First-principles data

We ran RPBE//rev-vdW-DF2 on SiH$_3$SiH$_2$ adsorbate on the Si-terminated (011) surface of IrSi (axis setting b < a < c) precovered with 7.6 Si atoms per nm² (1.57 nm² cell) (remark: the same calculation in rev-vdW-DF2 missed its lab check on clean surfaces) and found that its formation energy relative to SiH$_4$(g) and H$_2$(g) is -0.19 eV. We ran HISS on Zn on Hf's site near the interface of amorphous HfO2 on amorphous InGaZn4O7 (5.9 Å into the amorphous HfO2 from interface 1, at a site bonded to 6 O, Fermi level at the VBM of amorphous InGaZn4O7, against hcp Zn and hcp Hf) (remark: one site in one model; a hybrid's energy for a metal is a doubtful reference; not checked against measurements) and found that its E^f (q = -1) is 12.68 eV and its E^f (q = -2) is 14.47 eV. We ran HISS on substitutional Cl at the O site in a-InGaZnO with In:Ga:Zn = 1:4:1 (mean over sites, Fermi level at the conduction band minimum, against ½Cl2 and ½O2) (remark: a learned potential made the glass; not checked against measurements) and found that its defect formation energy E^f[X^q] for q = +1 is 2.83 eV. We ran HSE06 on interstitial N near the interface of amorphous Al2O3 on amorphous InGa3Zn2O8 (0.7 Å into the amorphous InGa3Zn2O8 from interface 2, bonded to 1 In + 2 O at charge +3, bonded to 1 Ga + 1 O + 2 Zn at charge -1, Fermi level at the VBM of amorphous InGa3Zn2O8, against N2 molecules) (remark: one site in one model; not checked against measurements) and found that its E^f (q = 0) is 3.10 eV and its E^f (q = -1) is 6.28 eV. We ran RPBE//rev-vdW-DF2 on adsorbed COOH on Mo(321) with preadsorbed N(CH$_3$)$_2$ at 3.6 per nm² (1.11 nm² cell) (remark: the same calculation in rev-vdW-DF2 missed its lab check on clean surfaces) and found that its formation energy (gas-phase references: H$_2$O, CH$_4$, H$_2$) is 1.74 eV and its change in E$_{ads}$ with respect to the pristine surface (positive = less strongly bound) is 0.52 eV. We ran HSE06 on vacant O site in amorphous In–Ga–Mg oxide (In:Ga:Mg = 1:1:1) (mean over sites, Fermi level at the conduction band minimum, against ½O2) (remark: a learned potential made the glass; not checked against measurements) and found that its defect formation energy E^f[X^q] for q = +2 is 4.33 eV. When Al-site Ga near the a-Al$_2$O$_3$/a-In$_3$GaZn$_2$O$_8$ interface (0.5 Å into the amorphous Al2O3 from interface 1, at a site bonded to 4 O, Fermi level at the VBM of amorphous In3GaZn2O8, against α-Ga and fcc Al) is calculated with HISS (remark: one site in one model; a hybrid's energy for a metal is a doubtful reference; not checked against measurements), the E^f (q = 0) is 3.19 eV. We ran RPBE//rev-vdW-DF2 on SiHCl$_2$ on Co/Si-terminated CoSi(100) with 4.3 preadsorbed PF$_3$ per nm² (1.17 nm² cell) (remark: the same calculation in rev-vdW-DF2 missed its lab check on clean surfaces) and found that its formation energy (gas-phase references: HCl, SiH$_4$, H$_2$) is -0.71 eV and its change in E$_{ads}$ with respect to the pristine surface (positive = less strongly bound) is 1.30 eV. When RhCp adsorbed on Si-terminated MnP-type RhSi(011) (axes b < a < c) precovered with 15.2 Si per nm² (1.58 nm² cell) is calculated with optB88-vdW//rev-vdW-DF2 (remark: the same calculation in rev-vdW-DF2 missed its lab check on clean surfaces), the formation energy with Rh(s), CH$_4$(g) and H$_2$(g) as reference states is 4.30 eV and the change in E$_{ads}$ with respect to the pristine surface (positive = less strongly bound) is -0.15 eV. We ran r2SCAN on an As vacancy near the interface of Al2O3 on cation-terminated In0.5Ga0.5As(001) (2.0 Å into the In0.5Ga0.5As from interface 1, the upper cation-terminated (001) face of In0.5Ga0.5As against Al2O3, at a site bonded to 2 Ga + 2 In, Fermi level at the VBM of In0.5Ga0.5As, against grey As) (remark: one site in one model; not checked against measurements) and found that its E^f (q = +3) is 2.51 eV and its E^f (q = +2) is 2.46 eV. When O interstitial near the amorphous ZrO$_2$/amorphous Al$_2$O$_3$ interface (5.3 Å into the amorphous ZrO2 from interface 1, bonded to 3 Zr at charge +2, bonded to 3 Zr at charge -2, Fermi level at the VBM of amorphous ZrO2, against O2 molecules) is calculated with HISS (remark: one site in one model; the defect moves or rebonds away from this site; not converged with the cell's size; its depth differs with its charge; not checked against measurements), the E^f (q = +2) is -2.03 eV. When O interstitial near the amorphous Hf$_{0.5}$Zr$_{0.5}$O$_2$/amorphous SiO$_2$ interface (4.0 Å into the amorphous Hf0.5Zr0.5O2 from interface 1, bonded to 3 Hf + 1 O at charge +2, bonded to 1 Hf + 1 Si at charge -2, Fermi level at the VBM of amorphous Hf0.5Zr0.5O2, against O2 molecules) is calculated with HISS (remark: one site in one model; includes a wider rearrangement of the stack; the defect moves or rebonds away from this site; not converged with the cell's size; not checked against measurements), the E^f (q = +2) is -0.54 eV and the E^f (q = +1) is 0.55 eV. When silicon interstitial close to the SiO$_2$/Si$_3$N$_4$ interface (2.4 Å into the amorphous Si3N4 from interface 1, bonded to 2 N + 1 O + 1 Si at charge +2, bonded to 2 N + 1 Si at charge -2, Fermi level at the VBM of amorphous Si3N4, against Si) is calculated with r2SCAN (remark: one site in one model; includes a wider rearrangement of the stack; the defect moves or rebonds away from this site; its depth differs with its charge; not checked against measurements), the E^f (q = -1) is 4.25 eV and the E^f (q = -2) is 6.94 eV. We ran HSE06 on interstitial chlorine in amorphous gallium zinc oxide (Ga:Zn = 1:2) (at a site where it rests at charge -1 as a chloride ion, with Cl bonded to Zn at 2.31 Å, Zn at 2.33 Å, Fermi level at the conduction band minimum, against ½Cl2) (remark: a learned potential made the glass; not checked against measurements; one site in one model; includes a lasting rearrangement of the glass) and found that its defect formation energy E^f[X^q] for q = -1 is -2.09 eV. We ran HSE06 on a Si monovacancy in the vicinity of the Si$_{0.5}$Ge$_{0.5}$(001)/SiO$_2$ interface with Si$_{0.5}$Ge$_{0.5}$ biaxially strained to the Si lattice parameter (0.9 Å into the Si0.5Ge0.5 from interface 1, at a site bonded to 1 Ge + 2 O + 1 Si, Fermi level at the VBM of Si0.5Ge0.5, against Si) (remark: one site in one model; the defect moves or rebonds away from this site; not checked against measurements) and found that its E^f (q = -1) is 1.40 eV. When O interstitial near the amorphous Al$_2$O$_3$/amorphous InGaZn$_4$O$_7$ interface (0.3 Å into the amorphous Al2O3 from interface 2, bonded to 3 Al at charge 0, bonded to 3 Al at charge -2, Fermi level at the VBM of amorphous InGaZn4O7, against O2 molecules) is calculated with HISS (remark: one site in one model; the defect moves or rebonds away from this site; not converged with the cell's size; not checked against measurements), the E^f (q = -1) is 3.10 eV and the E^f (q = -2) is 5.02 eV. We ran optB88-vdW//rev-vdW-DF2 on Ru(CH3)Cl(CO)3 adsorbed on Al/Ru-terminated RuAl(110) (remark: the same calculation in rev-vdW-DF2 missed its lab check) and found that its formation energy w.r.t. Ru(s) + CH$_4$(g) + H$_2$O(g) + HCl(g) + H$_2$(g) is 2.04 eV. When CH3CH(CH3)NCHCHNC(CH3)CH3 adsorbed on Ni/Si-terminated NiSi(010) (axes b < a < c) is calculated with rev-vdW-DF2 (remark: this method missed its lab check), the formation energy (gas-phase references: CH$_4$, NH$_3$, H$_2$) is 5.29 eV. We ran r2SCAN on interstitial hydrogen close to the interface between Al$_2$SiO$_5$ and GaN(0001) (3.3 Å into the amorphous Al2SiO5 from interface 2, the N face, (000-1), of GaN against Al2SiO5, bonded to 1 O at charge +1, bonded to 2 Al at charge -1, Fermi level at the VBM of GaN, against H2 molecules) (remark: one site in one model; not checked against measurements) and found that its E^f (q = +1) is -1.92 eV and its E^f (q = 0) is 2.34 eV. We ran r2SCAN+rVV10//rev-vdW-DF2 on SiHI$_2$ on Si-terminated tetragonal WSi$_2$(112) with 5.6 preadsorbed I atoms per nm² (1.24 nm² cell) (remark: the same calculation in rev-vdW-DF2 missed its lab check on clean surfaces; the surface itself rearranges; the layer rearranges into a higher form than its reference, and a lower one may exist; the layer has a lower arrangement that the search missed; may include a further rebuilding of the surface) and found that its formation energy (gas-phase references: HI, SiH$_4$, H$_2$) is -1.41 eV. When CH$_3$NCH adsorbed on the Pt (111) facet is calculated with r2SCAN+rVV10//rev-vdW-DF2 (remark: the same calculation in rev-vdW-DF2 missed its lab check), the formation energy (gas-phase references: CH$_4$, NH$_3$, H$_2$) is 1.77 eV. We ran HISS on a Si-site vacancy near SiO$_2$ on Si(001), model #3 (2.1 Å into the Si from interface 1, at a site bonded to 4 Si, Fermi level at the VBM of Si, against Si) (remark: one site in one model; the defect moves or rebonds away from this site; its rebonding leaves an atom further out short of a bond; not checked against measurements) and found that its E^f (q = -2) is 5.14 eV. We ran RPBE//rev-vdW-DF2 on c-C(CH)CHCHCHCH on HfN(100) with mixed Hf/N termination (remark: the same calculation in rev-vdW-DF2 missed its lab check) and found that its formation energy relative to CH$_4$(g) and H$_2$(g) is 7.59 eV. When CH$_3$CH$_2$CH$_2$CH$_2$ on the (101) face of Al/Cu-terminated θ-CuAl$_2$ is calculated with r2SCAN+rVV10//rev-vdW-DF2 (remark: the same calculation in rev-vdW-DF2 missed its lab check), the formation energy relative to CH$_4$(g) and H$_2$(g) is 2.23 eV. When Rh(CH2CHCHCH2)Cp adsorbed on Rh(211) precovered with 1.7 (Cp) per nm² (1.78 nm² cell) is calculated with rev-vdW-DF2 (remark: this method missed its lab check on clean surfaces; the search may have missed a lower arrangement of the layer), the formation energy (against Rh(CH2CHCHCH2)Cp(g)) is -2.74 eV and the change in E$_{ads}$ with respect to the pristine surface (positive = less strongly bound) is 1.10 eV. When SiHI$_2$ on the Si-terminated (110) surface of Mo$_3$Si precovered with 7.4 Br/nm² (1.35 nm² cell) is calculated with rev-vdW-DF2 (remark: this method missed its lab check on clean surfaces; the layer rearranges into a higher form than its reference, and a lower one may exist; an adsorbed state may be short-lived), the formation energy (gas-phase references: HI, SiH$_4$, H$_2$) is -0.95 eV and the change in E$_{ads}$ with respect to the pristine surface (positive = less strongly bound) is 2.38 eV. When Zr on Si's site near the interface of Hf0.5Zr0.5O2/SiO2 on Si(001) (0.4 Å into the amorphous SiO2 from interface 3, the second interface of SiO2 with Hf0.5Zr0.5O2, at a site bonded to 4 O, Fermi level at the VBM of Si, against hcp Zr and Si) is calculated with HSE06 (remark: one site in one model; a hybrid's energy for a metal is a doubtful reference; not checked against measurements), the E^f (q = 0) is -1.06 eV. When interstitial H near the interfaces of the Si(001)/SiO$_2$/ZrO$_2$ stack (0.4 Å into the amorphous ZrO2 from interface 2, the first interface of SiO2 with ZrO2, bonded to 1 O at charge +1, bonded to 2 Zr at charge -1, Fermi level at the VBM of Si, against H2 molecules) is calculated with r2SCAN (remark: one site in one model; includes a wider rearrangement of the stack; not checked against measurements), the E^f (q = +1) is 0.00 eV. We ran HSE06 on interstitial O in a-InGaZnO$_4$ at a reduced density of 5.53 g/cm³ (at a site where it rests at charge 0 as a peroxide ion, with O bonded to Zn at 1.98 Å, In at 2.17 Å, and O bonded to Ga at 1.99 Å, Zn at 2.05 Å, In at 2.57 Å, Fermi level at the conduction band minimum, against ½O2) (remark: a learned potential made the glass; not checked against measurements, and a related check on crystals missed; one site in one model) and found that its defect formation energy E^f[X^q] for q = -2 is -0.86 eV. We ran HSE06 on H_i in the interfacial region of GeO$_2$ on Ge(111) (2.9 Å into the Ge from interface 1, bonded to 1 Ge at charge +1, bonded to 1 Ge at charge -1, Fermi level at the VBM of Ge, against H2 molecules) (remark: one site in one model; not checked against measurements) and found that its E^f (q = 0) is 1.19 eV and its E^f (q = -1) is 1.52 eV. When CF2C(O)CHC(CF)O adsorbed on Al/Cu-terminated η2-CuAl(001) (axes b < c < a) is calculated with rev-vdW-DF2 (remark: this method missed its lab check), the formation energy ΔE$_f$ with respect to gaseous H$_2$O, CH$_4$, HF and H$_2$ is 7.25 eV. When substitutional lanthanum on the silicon site in the vicinity of the polar-face 4H-SiC/SiO$_2$ interface (3.0 Å into the amorphous SiO2 from interface 2, the C face, (000-1), of 4H-SiC against SiO2, at a site bonded to 1 C + 3 O, Fermi level at the VBM of 4H-SiC, against double hcp La and Si) is calculated with HISS (remark: one site in one model; includes a wider rearrangement of the stack; a hybrid's energy for a metal is a doubtful reference; not checked against measurements), the E^f (q = -1) is 4.04 eV.